Task: estimate the r²SCAN result for SiC7 [No. 215].
Answer: lowest optical phonon frequency at Γ (imaginary shown as negative) 543.5 cm^-1